Q: What does PBE0-D3(BJ)//ωB97X-D3(BJ) give for the gas-phase ion-pair formation e⁻ + W(O)Et4 → WEt4⁺ (rearranged) + O⁻ + e⁻ (remark: not checked against measurements)?
A: The thermochemical threshold energy at 0 K is 10.92 eV.

Q: What does r2SCAN meta-GGA give for a Ga atom (bonded to 4 O; 3.90 Å from the defect) at an O vacancy with one H 2.7 Å away (charge -1; as H on metal; the missing O was bonded to 2 In and 1 Zn; the metals nearest to the vacant site are Zn at 1.7 Å, In at 1.7 Å, In at 2.3 Å, Zn at 3.2 Å and In at 3.3 Å) in InGaZnO$_{4}$ (amorphous, low density, 5.53 g/cm³) (remark: such values missed their lab check; a learned potential made the glass; metals trap two of the electrons, and in HSE06 such forms are almost never as stable as charge +1)?
A: The quadrupole coupling C_Q of ⁷¹Ga is -14.4 MHz and the field-gradient asymmetry η is 0.76.

Task: estimate the RPBE//rev-vdW-DF2 result for the surface reaction CH$_{3}$NCCH$_{2}$_ads → CH$_{3}$N_ads + CH$_{2}$C_ads on Ni$_{2}$Al$_{3}$(10-11), Al termination (remark: not checked against measurements).
Answer: reaction energy (each species adsorbed separately) -0.41 eV

Task: estimate the ωB97M-V/C-PCM//B3LYP-D4 result for the oxidation of the In–As bond in the InAs cluster model In(OH)$_{2}$(H$_{2}$O)-AsH$_{2}$ by H$_{2}$O$_{2}$ in aqueous solution (explicit solvation by 3 extra H2O, etchant conc. 1 M, nonconcerted oxidation, alternate mechanism to the lowest found) (remark: this method missed its lab check; probably too high, as this functional overestimates saddles with a long O-O bond; the metal has fewer neighbors than in many solids, so may react far more easily than its film; the metal may hold too few waters; ωB97M-V's barriers on metals are below measured ones).
Answer: Gibbs energy barrier at 25 °C (largest rise from the reactants or any minimum reached first) 116.0 kJ/mol